DFT results

Crystal & System & Method & Remark & Result \\
\hline
non-crystalline In–Ga–Zn oxide with [In]:[Ga]:[Zn] = 3:1:2 & In atom (bonded to 5 O; 2.53 Å from the defect) at an O vacancy holding one H (charge +1; as H on metal; the missing O was bonded to 3 In and 1 Zn; nearest metals Zn at 1.8 Å, In at 2.1 Å, In at 2.5 Å, In at 2.6 Å and Zn at 3.6 Å) & r²SCAN & such values missed their lab check, which had only other elements; a learned potential made the glass & quadrupole coupling C_Q of ¹¹⁵In -161 MHz; field-gradient asymmetry η 0.78 \\
amorphous In-Ga-Zn oxide (In:Ga:Zn = 2:2:1) & In atom (neighbours O at 2.01, 2.10, 2.14, 2.21, 2.39 and 2.51 Å; nearest metal Ga at 2.96 Å; 2.54 Å from the defect) at interstitial H (charge +1; as a hydroxyl; nearest metals Zn at 2.3 Å, In at 2.5 Å, Zn at 2.6 Å, In at 2.6 Å and In at 2.8 Å) & r²SCAN & such values missed their lab check, which had only other elements; a learned potential made the glass & quadrupole coupling C_Q of ¹¹⁵In 328 MHz; field-gradient asymmetry η 0.70 \\
amorphous InGaZnO₄ with a low mass density of 4.75 g cm⁻³ & In atom (neighbours O at 2.06, 2.09, 2.09, 2.14 and 2.29 Å; nearest metal Ga at 2.94 Å; 2.35 Å from the defect) at an O vacancy (charge +2; the missing O was bonded to 3 In; nearest metals In at 2.3 Å, In at 2.5 Å, In at 2.7 Å, Ga at 3.2 Å and Ga at 3.6 Å) & LAK on r2SCAN geometries & such values missed their lab check, which had only other elements; a learned potential made the glass & quadrupole coupling C_Q of ¹¹⁵In 171 MHz; field-gradient asymmetry η 0.81 \\
In-Ga-O in the amorphous phase (In:Ga at. ratio 3:1) & In atom (bonded to 6 O; 3.85 Å from the defect) at an O vacancy holding one H (charge -1; as H on metal; the missing O was bonded to 4 In; nearest metals Ga at 1.6 Å, In at 2.2 Å, In at 2.3 Å, In at 2.6 Å and In at 3.7 Å) & r²SCAN & such values missed their lab check, which had only other elements; a learned potential made the glass; it may ionize in a larger cell; metals trap two of the electrons, and in HSE06 such forms are almost never as stable as charge +1 & quadrupole coupling C_Q of ¹¹⁵In -211 MHz; field-gradient asymmetry η 0.52 \\
non-crystalline In–Ga–Zn oxide with [In]:[Ga]:[Zn] = 3:2:1 & In atom (bonded to 5 O; to 6 O without the defect; 3.15 Å from the defect) at interstitial H (charge +1; as a hydroxyl; nearest metals Ga at 2.4 Å, Zn at 2.5 Å, Ga at 3.1 Å, In at 3.2 Å and Zn at 3.7 Å) & LAK on r2SCAN geometries & such values missed their lab check, which had only other elements; a learned potential made the glass & quadrupole coupling C_Q of ¹¹⁵In 236 MHz \\
In-Zn-O in the amorphous phase (In:Zn at. ratio 5:1) & In atom (bonded to 5 O at 2.06 to 2.22 Å), pristine, quenched model 2 & HSE06 on r2SCAN geometries & such values missed their lab check, which had only other elements; a learned potential made the glass & quadrupole coupling C_Q of ¹¹⁵In 131 MHz \\
non-crystalline In–Ga–Zn oxide with [In]:[Ga]:[Zn] = 4:1:1 & In atom (bonded to 5 O; to 6 O without the defect; 3.84 Å from the defect) at an O vacancy holding one H (charge -1; as H on metal; the missing O was bonded to 2 In and 2 Ga; nearest metals Ga at 1.8 Å, Ga at 2.2 Å, In at 2.3 Å, In at 2.3 Å and Ga at 3.4 Å) & HSE06 on r2SCAN geometries & such values missed their lab check, which had only other elements; a learned potential made the glass; the structure isn't a minimum in HSE06; it may ionize in a larger cell; metals trap two of the electrons, and in HSE06 such forms are almost never as stable as charge +1 & quadrupole coupling C_Q of ¹¹⁵In -248 MHz \\
non-crystalline In–Ga–Zn oxide with [In]:[Ga]:[Zn] = 2:1:1 & In atom (with a share of the trapped electrons; neighbours O at 2.12, 2.25, 2.26 and 2.30 Å; nearest metal Zn at 2.90 Å; 2.6 Å from the defect) at interstitial H (charge -1; as a hydroxyl; nearest metals In at 2.6 Å, Zn at 2.6 Å, In at 2.6 Å, In at 2.6 Å and Zn at 2.7 Å) & r²SCAN & such values missed their lab check, which had only other elements; a learned potential made the glass; it may ionize in a larger cell; metals trap two of the electrons, and in HSE06 such forms are almost never as stable as charge +1 & quadrupole coupling C_Q of ¹¹⁵In -151 MHz; field-gradient asymmetry η 0.86 \\